PBEsol run on monoclinic Co2PdPtNi5 in #8 finished: total magnetic moment per atom = 0.85 μB/atom
vdW-DF-C09 run on monoclinic MgPb2I6 in #12 finished: average electron effective mass = 0.40 m_0
r2SCAN run on orthorhombic Mg3ZnGa4 in #71, (100) slab, film thickness 6.0 Å finished: electronic DOS in a window of about ±0.2 eV centered on the Fermi energy = 0.366 states/eV per atom
LDA run on Mn3Co in P63/mmc finished: electronic DOS in a window of about ±0.4 eV centered on the Fermi energy = 1.125 states/eV per atom
revTPSS run on Ba2AuO2I in R-3m, (11-20) surface, 6.5 Å film finished: theoretical band gap E_g = 2.00 eV
SevenNet-0 (machine-learned potential) run on tetragonal NiBi4 in #125, (100) slab, film thickness 9.7 Å finished: surface energy per unit area = 0.29 J/m2
PBEsol run on RhCo2 in P4/nmm, (001) surface, 10.4 Å film finished: average nearest-neighbor distance = 2.470 angstrom, slab thickness between the outermost nuclei = 8.379 angstrom, minimum interatomic distance = 2.414 angstrom
rVV10 run on tetragonal Ti3Se2 in #139, chlorine-for-selenium substitution, 1 out of 10 finished: substitution energy E_sub = -0.12 eV
r²SCAN+D3(BJ) run on triclinic Be2H3BO5 in #1, freestanding sheet, 2L finished: thickness between the outermost atoms = 10.59 angstrom, mean layer spacing = 5.283 angstrom
HSEsol run on Cs2MnSe2 in Ibam, neutral F interstitial, 30-atom cell (remark: not the ground state) finished: theoretical maximum gap around the Fermi energy = 1.863 eV, theoretical HOMO-LUMO energy gap ΔE_HL = 0.672 eV, total spin magnetic moment of the cell = 29 Bohr magnetons, largest on-site spin moment = 4.526 Bohr magnetons
LDA run on tetragonal CaCoMnGe2 in #119, (100) slab, film thickness 3.9 Å (remark: doubtful: it includes the strain energy of another functional's geometry) finished: surface energy per unit area = 1.61 J/m2
r2SCAN run on trigonal KMnVF6 in #149, (11-20) slab, film thickness 5.5 Å finished: valence band maximum below the vacuum level = 4.72 eV